Calculated properties

AuAsTe (space group #62), neutral vacancy on the tellurium sublattice (VTe), supercell size: 24 atoms, reference: pure elements; MACE-MPA-0 (machine-learned potential); defect formation enthalpy ΔHf: 1.1 eV
Ba₂CuO₃ (space group #71), ruthenium dopant on a copper site (RuCu), 1 in every 5 substituted; SevenNet-0 (machine-learned potential); substitution energy: 0.1 eV
Ag₂CuIn₄ (space group #12), (1 1 0) surface, 12.2 Å thick film; HSE12s; workfunction: 4.0 eV
HfPtSe₂Te₂, neutral platinum antisite on the hafnium site (PtHf) in a sheet, supercell size: 36 atoms, reference: pure elements; r²SCAN; defect formation enthalpy ΔHf: 2.4 eV
USb2O6 (space group C2/m), sheet, 1 layer; HISS; calculated band gap: 4.6 eV
TiVO4 (space group Pmc21), (110) surface, 10.4 Å film; HSE; max. atomic spin moment ms: 0.816 Bohr magnetons
AgVF₆ (space group #148); RS-DDH; calculated largest energy gap near the Fermi level: 2.638 eV; calculated HOMO-LUMO gap: 2.638 eV
PdGeSe4, sheet; r²SCAN; ionization energy: 5.8 eV